r2SCAN, for the best-conducting or the mean polarisation run on Zn3InGe4O12 (R3) finished: photon energy at which the imaginary part of the interband dielectric function reaches 1 (highest-conductivity polarization or polarization average) = 1.15 eV, lowest plasmon energy ħω_p (highest-conductivity or averaged polarization) = 1.35 eV
r2SCAN+D4, for the best-conducting or the mean polarisation run on Y2NBrF (P-3m1) finished: photon energy at which the imaginary part of the interband dielectric function reaches 1 (highest-conductivity polarization or polarization average) = 0.95 eV, lowest plasmon energy ħω_p (highest-conductivity or averaged polarization) = 2.10 eV
r2SCAN, for the best-conducting or the mean polarisation run on BiGaO2 (#166) finished: photon energy at which the imaginary part of the interband dielectric function reaches 1 (highest-conductivity polarization or polarization average) = 1.83 eV
r2SCAN, for the best-conducting or the mean polarisation run on O4S5ScTh4 (#139) finished: photon energy at which the imaginary part of the interband dielectric function reaches 1 (highest-conductivity polarization or polarization average) = 2.88 eV, lowest plasmon energy ħω_p (highest-conductivity or averaged polarization) = 1.03 eV
r2SCAN, for the best-conducting or the mean polarisation run on WC-type BRu finished: photon energy at which the imaginary part of the interband dielectric function reaches 1 (highest-conductivity polarization or polarization average) = 0.68 eV
r2SCAN, for the best-conducting or the mean polarisation run on C4CaY (#141) finished: photon energy at which the imaginary part of the interband dielectric function reaches 1 (highest-conductivity polarization or polarization average) = 0.57 eV, lowest plasmon energy ħω_p (highest-conductivity or averaged polarization) = 2.25 eV
r2SCAN, for the best-conducting or the mean polarisation run on F6Ga2K (#225) finished: photon energy at which the imaginary part of the interband dielectric function reaches 1 (highest-conductivity polarization or polarization average) = 9.06 eV, lowest plasmon energy ħω_p (highest-conductivity or averaged polarization) = 2.45 eV
r2SCAN, for the best-conducting or the mean polarisation run on Ba2MoO6Ta (#123) finished: photon energy at which the imaginary part of the interband dielectric function reaches 1 (highest-conductivity polarization or polarization average) = 1.55 eV, lowest plasmon energy ħω_p (highest-conductivity or averaged polarization) = 0.82 eV
r2SCAN+rVV10, for the best-conducting or the mean polarisation run on AlHf4S4Se4 (#216) finished: photon energy at which the imaginary part of the interband dielectric function reaches 1 (highest-conductivity polarization or polarization average) = 0.35 eV
r2SCAN, for the best-conducting or the mean polarisation run on AgBr2 (#129) finished: photon energy at which the imaginary part of the interband dielectric function reaches 1 (highest-conductivity polarization or polarization average) = 3.57 eV, lowest plasmon energy ħω_p (highest-conductivity or averaged polarization) = 2.72 eV
r2SCAN+rVV10, for the best-conducting or the mean polarisation run on Bi2F4Hg2O4Ta (#14) finished: photon energy at which the imaginary part of the interband dielectric function reaches 1 (highest-conductivity polarization or polarization average) = 4.18 eV, lowest plasmon energy ħω_p (highest-conductivity or averaged polarization) = 2.09 eV
r2SCAN, for the best-conducting or the mean polarisation run on KSnS2 (R-3m) finished: photon energy at which the imaginary part of the interband dielectric function reaches 1 (highest-conductivity polarization or polarization average) = 2.33 eV, lowest plasmon energy ħω_p (highest-conductivity or averaged polarization) = 1.17 eV
r2SCAN, for the best-conducting or the mean polarisation run on HfN (P63/mmc) finished: photon energy at which the imaginary part of the interband dielectric function reaches 1 (highest-conductivity polarization or polarization average) = 0.35 eV
r2SCAN, for the best-conducting or the mean polarisation run on Ga8ON7 (P3m1) finished: photon energy at which the imaginary part of the interband dielectric function reaches 1 (highest-conductivity polarization or polarization average) = 0.55 eV, lowest plasmon energy ħω_p (highest-conductivity or averaged polarization) = 1.36 eV
r2SCAN+rVV10, for the best-conducting or the mean polarisation run on ClHfK2Te2 (#194) finished: photon energy at which the imaginary part of the interband dielectric function reaches 1 (highest-conductivity polarization or polarization average) = 0.42 eV, lowest plasmon energy ħω_p (highest-conductivity or averaged polarization) = 1.24 eV
r2SCAN, for the best-conducting or the mean polarisation run on Na4NbO4 (I-42m) finished: photon energy at which the imaginary part of the interband dielectric function reaches 1 (highest-conductivity polarization or polarization average) = 0.57 eV, lowest plasmon energy ħω_p (highest-conductivity or averaged polarization) = 2.04 eV
r2SCAN+rVV10, for the best-conducting or the mean polarisation run on In3S2Se2 (#166) finished: photon energy at which the imaginary part of the interband dielectric function reaches 1 (highest-conductivity polarization or polarization average) = 1.99 eV, lowest plasmon energy ħω_p (highest-conductivity or averaged polarization) = 1.34 eV
r2SCAN, for the best-conducting or the mean polarisation run on Bi2Te3-type In2Te3 (#166) finished: photon energy at which the imaginary part of the interband dielectric function reaches 1 (highest-conductivity polarization or polarization average) = 0.30 eV
r2SCAN, for the best-conducting or the mean polarisation run on Sc2SbI2 (P-3m1) finished: photon energy at which the imaginary part of the interband dielectric function reaches 1 (highest-conductivity polarization or polarization average) = 1.07 eV, lowest plasmon energy ħω_p (highest-conductivity or averaged polarization) = 1.05 eV
r2SCAN+rVV10, for the best-conducting or the mean polarisation run on Al3Se4 (#164) finished: photon energy at which the imaginary part of the interband dielectric function reaches 1 (highest-conductivity polarization or polarization average) = 0.95 eV, lowest plasmon energy ħω_p (highest-conductivity or averaged polarization) = 1.57 eV
r2SCAN, for the best-conducting or the mean polarisation run on Se3SnY (#44) finished: photon energy at which the imaginary part of the interband dielectric function reaches 1 (highest-conductivity polarization or polarization average) = 0.89 eV, lowest plasmon energy ħω_p (highest-conductivity or averaged polarization) = 0.86 eV
r2SCAN+rVV10, for the best-conducting or the mean polarisation run on ScZrN2 (P63/mmc) finished: photon energy at which the imaginary part of the interband dielectric function reaches 1 (highest-conductivity polarization or polarization average) = 0.50 eV
r2SCAN+rVV10, for the best-conducting or the mean polarisation run on BaBi2CsO6 (#225) finished: photon energy at which the imaginary part of the interband dielectric function reaches 1 (highest-conductivity polarization or polarization average) = 1.70 eV, lowest plasmon energy ħω_p (highest-conductivity or averaged polarization) = 1.55 eV
r2SCAN+rVV10, for the best-conducting or the mean polarisation run on K3C4S (P-3m1) finished: photon energy at which the imaginary part of the interband dielectric function reaches 1 (highest-conductivity polarization or polarization average) = 2.83 eV, lowest plasmon energy ħω_p (highest-conductivity or averaged polarization) = 1.60 eV